Simulation summary

* MnInO3 (space group P63cm, no. 185): r2SCAN+U magnetisation 0.27 T
* Pd4Pt2Ag (space group R-3m): r2SCAN magnetisation 0.19 T, spin polarisation at Fermi level -33 %
* Fe2Pd9Zn (space group P4/mmm): r2SCAN magnetisation 0.62 T, spin polarisation at Fermi level -50 %
* Y6C3S (space group P21/m): r2SCAN magnetisation 0.008 T, spin polarisation at Fermi level -27 %
* Co24Al5 (space group I-43m, no. 217): r2SCAN magnetisation 1.46 T, spin polarisation at Fermi level -61 %
* FeRh5Zn4 (space group P4/mmm, no. 123): r2SCAN magnetisation 0.41 T, spin polarisation at Fermi level 1 %
* SrLa2Au (space group P4mm, no. 99): r2SCAN magnetisation 0.11 T, spin polarisation at Fermi level 4 %
* K4CrBr6 (space group C2/c): r2SCAN+U+rVV10 magnetisation 0.13 T
* Cu2RhF6 (space group Pnnm, no. 58): r2SCAN magnetisation 0.10 T, spin polarisation at Fermi level -100 %
* CsSrUBr6 (space group P-31c): r2SCAN+U magnetisation 0.085 T
* Li2Tl3NpF9 (space group P-3m1, no. 164): r2SCAN magnetisation 0.15 T
* V3Mn4Co (space group P4/mmm, no. 123): r2SCAN magnetisation 0.61 T, spin polarisation at Fermi level -5 %
* La2Mg2Co15 (space group R-3m): r2SCAN magnetisation 1.07 T, spin polarisation at Fermi level -61 %
* Fe14IrGe (space group Cmmm, no. 65): r2SCAN magnetisation 2.30 T, spin polarisation at Fermi level -45 %
* La3FeGe2 (space group Pnma, no. 62): r2SCAN magnetisation 0.078 T, spin polarisation at Fermi level -80 %
* Eu3SbBr3 (space group Pm-3m): r2SCAN+rVV10 magnetisation 1.00 T, spin polarisation at Fermi level 100 %
* Hf2Zr3Cu3 (space group Immm, no. 71): r2SCAN magnetisation 0.14 T, spin polarisation at Fermi level -20 %
* Na3AmF6 (space group P21/c, no. 14): r2SCAN magnetisation 0.48 T
* RbLiUBr5 (space group C2/c, no. 15): r2SCAN+U magnetisation 0.12 T
* NaAg(CO3)2 (space group R-3, no. 148): r2SCAN magnetisation 0.21 T
* C14H11EuN2O11 (space group P-1, no. 2): r2SCAN+rVV10 magnetisation 0.18 T
* RbKF3 (space group Imma, no. 74): r2SCAN magnetisation 0.11 T
* Ta4Mn3Co (space group Pmmm): r2SCAN magnetisation 0.18 T, spin polarisation at Fermi level 27 %
* RbLiUBr6 (space group P-31c, no. 163): r2SCAN+U magnetisation 0.068 T